With GW (G0W0@PBEsol), we obtain for tetragonal ordered MgTiIrIn0.5Al0.5 (P-4m2, #115) ((001) plane strained biaxially by +1%, remaining dimensions unchanged) an absorption edge at α = 10 μm⁻¹ of 1.654 eV, a reflectance R at λ = 589 nm of 57.31 %, an index of refraction at 589 nm of 6.088, a k (589 nm) of 2.610, an index of refraction at 193 nm of 1.522 and a k (193 nm) of 2.256.
Calculations on orthorhombic indium suboxide (Imma, #74) with LAK yield a density of states within about 0.2 eV of the Fermi energy of 0.246 states/eV per atom.